formula; case; method; remark; result
amorphous In-Ga-Zn oxide (In:Ga:Zn = 1:3:6); O atom (bonded to 4 Zn at 1.94 to 2.05 Å), defect-free, quenched sample 7; LAK on r2SCAN geometries; "such values missed their lab check; a learned potential made the glass"; C_Q (e²qQ/h) of ¹⁷O -1.73 MHz
amorphous In-Ga-Zn oxide (In:Ga:Zn = 1:4:1); "O atom (bonded to 1 In and 2 Ga; 3.00 Å from the defect) at interstitial H (charge -1; as a hydroxyl; nearest metals Ga at 2.4 Å, Ga at 2.5 Å, Ga at 2.6 Å, Ga at 3.0 Å and In at 3.1 Å)"; LAK on r2SCAN geometries; "such values missed their lab check; a learned potential made the glass; metals trap two of the electrons, and in HSE06 such forms are almost never as stable as charge +1"; C_Q (e²qQ/h) of ¹⁷O 5.00 MHz
amorphous Ga2O3; "O atom (bonded to 3 Ga; 3.76 Å from the defect) at an O vacancy holding one H (charge +1; as H on metal; the missing O was bonded to 3 Ga; nearest metals Ga at 1.8 Å, Ga at 2.2 Å, Ga at 2.3 Å, Ga at 3.1 Å and Ga at 3.6 Å)"; HSE06 on r2SCAN geometries; "such values missed their lab check; a learned potential made the glass"; C_Q (e²qQ/h) of ¹⁷O 5.15 MHz
a-InGaZnO4 obtained at a quenching rate of 3 K ps⁻¹; "O atom (bonded to 1 In and 2 Ga; 3.97 Å from the defect) at an O vacancy (charge +2; the missing O was bonded to 1 Ga and 2 Zn; nearest metals Zn at 2.1 Å, Ga at 2.1 Å, Zn at 2.9 Å, In at 2.9 Å and Ga at 3.1 Å)"; LAK on r2SCAN geometries; "such values missed their lab check; a learned potential made the glass; includes a lasting rearrangement of the glass"; C_Q (e²qQ/h) of ¹⁷O 5.18 MHz
amorphous In-Ga oxide (In:Ga = 2:1); "O atom (neighbours Ga at 1.85 Å (which has 4 O), In at 2.19 Å (5 O), In at 2.20 Å (6 O), In at 2.39 Å (6 O); 2.52 Å from the defect) at an O vacancy (charge +2; the missing O was bonded to 3 In; nearest metals In at 1.8 Å, In at 2.1 Å, In at 2.5 Å, In at 3.3 Å and Ga at 3.3 Å)"; HSE06 on r2SCAN geometries; "such values missed their lab check; a learned potential made the glass; includes a lasting rearrangement of the glass; the sign means little, as η is near 1"; "C_Q (e²qQ/h) of ¹⁷O -2.88 MHz; asymmetry parameter of the nuclear quadrupole interaction 0.91"
amorphous In-Ga-Zn oxide (In:Ga:Zn = 2:1:2); "O atom (bonded to 1 In and 2 Ga; 3.56 Å from the defect) at interstitial H (charge -1; as H on metal; nearest metals Ga at 1.7 Å, In at 1.8 Å, Zn at 3.0 Å, In at 3.0 Å and Zn at 3.1 Å)"; LAK on r2SCAN geometries; "such values missed their lab check; a learned potential made the glass; usually not the lowest form at this charge; includes a lasting rearrangement of the glass"; C_Q (e²qQ/h) of ¹⁷O 5.20 MHz
amorphous In-Ga mixed oxide with a molar In-to-Ga ratio of 3:1; "O atom (bonded to 3 In; 2.74 Å from the defect) at an O vacancy holding one H (charge +1; as H on metal; the missing O was bonded to 3 In; nearest metals In at 2.2 Å, In at 2.5 Å, In at 2.6 Å, In at 2.8 Å and Ga at 3.0 Å)"; HSE06 on r2SCAN geometries; "such values missed their lab check; a learned potential made the glass"; C_Q (e²qQ/h) of ¹⁷O 5.85 MHz
amorphous In-Zn mixed oxide with a molar In-to-Zn ratio of 1:2; O atom (bonded to 4 In at 2.09 to 2.31 Å), defect-free quenched configuration #6; r2SCAN with semicore states; "such values missed their lab check; a learned potential made the glass"; C_Q (e²qQ/h) of ¹⁷O 2.06 MHz
amorphous In-Ga-Zn oxide (In:Ga:Zn = 2:1:3); "O atom (bonded to 1 In and 3 Zn; 3.35 Å from the defect) at an O vacancy (charge 0; the missing O was bonded to 1 In and 2 Zn; nearest metals Zn at 1.2 Å, In at 1.8 Å, Zn at 2.5 Å, Zn at 3.3 Å and Zn at 3.3 Å)"; LAK on r2SCAN geometries; "such values missed their lab check; a learned potential made the glass"; C_Q (e²qQ/h) of ¹⁷O 2.49 MHz
amorphous Ga-Zn mixed oxide with a molar Ga-to-Zn ratio of 1:2; O atom (bonded to 4 Zn at 1.88 to 2.06 Å), defect-free quenched configuration #5; r2SCAN with semicore states; "such values missed their lab check; a learned potential made the glass; the sign means little, as η is near 1"; C_Q (e²qQ/h) of ¹⁷O -1.01 MHz
amorphous In-Ga-Zn oxide (In:Ga:Zn = 2:3:1); "O atom (bonded to 1 In, 2 Ga and 1 Zn; 2.59 Å from the defect) at interstitial H (charge +1; as a hydroxyl; nearest metals Zn at 2.3 Å, Zn at 2.4 Å, Ga at 2.4 Å, Ga at 2.5 Å and In at 3.0 Å)"; DFT (r2SCAN); "such values missed their lab check; a learned potential made the glass"; "C_Q (e²qQ/h) of ¹⁷O 1.84 MHz; asymmetry parameter of the nuclear quadrupole interaction 0.49"
amorphous phase of In-Ga-Zn-O with 3:2:1 cation stoichiometry; "O atom (bonded to 3 In and 1 Ga; 3.61 Å from the defect) at interstitial H (charge +1; as a hydroxyl; nearest metals Ga at 2.4 Å, In at 2.6 Å, Ga at 2.7 Å, Ga at 3.1 Å and Ga at 3.2 Å)"; HSE06 on r2SCAN geometries; "such values missed their lab check; a learned potential made the glass; includes a lasting rearrangement of the glass"; C_Q (e²qQ/h) of ¹⁷O -2.40 MHz
amorphous phase of In-Ga-Zn-O with 3:1:1 cation stoichiometry; "O atom (bonded to 3 In; 2.83 Å from the defect) at an O vacancy with one H 2.7 Å away (charge -1; as H on metal; the missing O was bonded to 2 In and 1 Ga; the metals nearest to the vacant site are In at 1.5 Å, Ga at 1.7 Å, In at 2.9 Å, Zn at 3.2 Å and In at 3.3 Å)"; LAK on r2SCAN geometries; "such values missed their lab check; a learned potential made the glass; metals trap two of the electrons, and in HSE06 such forms are almost never as stable as charge +1; includes a lasting rearrangement of the glass"; C_Q (e²qQ/h) of ¹⁷O 3.26 MHz
amorphous Ga-Zn mixed oxide with a molar Ga-to-Zn ratio of 1:1; "O atom (bonded to 2 Ga and 1 Zn; 2.94 Å from the defect) at interstitial H (charge +1; as a hydroxyl; nearest metals Zn at 2.3 Å, Ga at 2.6 Å, Ga at 2.6 Å, Zn at 2.6 Å and Zn at 2.7 Å)"; DFT (r2SCAN); "such values missed their lab check; a learned potential made the glass"; "C_Q (e²qQ/h) of ¹⁷O 5.62 MHz; asymmetry parameter of the nuclear quadrupole interaction 0.43"
amorphous Ga-Zn mixed oxide with a molar Ga-to-Zn ratio of 2:1; "O atom (bonded to 2 Ga and 1 Zn; 3.12 Å from the defect) at an O vacancy holding one H (charge +1; as H on metal; the missing O was bonded to 3 Ga; nearest metals Ga at 1.8 Å, Ga at 1.9 Å, Ga at 2.8 Å, Ga at 3.5 Å and Ga at 3.7 Å)"; DFT (r2SCAN); "such values missed their lab check; a learned potential made the glass; includes a lasting rearrangement of the glass"; "C_Q (e²qQ/h) of ¹⁷O 5.94 MHz; asymmetry parameter of the nuclear quadrupole interaction 0.33"
amorphous Ga-Zn mixed oxide with a molar Ga-to-Zn ratio of 5:1; "O atom (bonded to 1 Ga and 2 Zn; 3.95 Å from the defect) at an O vacancy (charge 0; the missing O was bonded to 3 Ga; nearest metals Ga at 1.5 Å, Ga at 1.6 Å, Ga at 2.8 Å, Ga at 3.1 Å and Ga at 3.7 Å)"; DFT (r2SCAN); "such values missed their lab check; a learned potential made the glass"; "C_Q (e²qQ/h) of ¹⁷O 4.94 MHz; asymmetry parameter of the nuclear quadrupole interaction 0.68"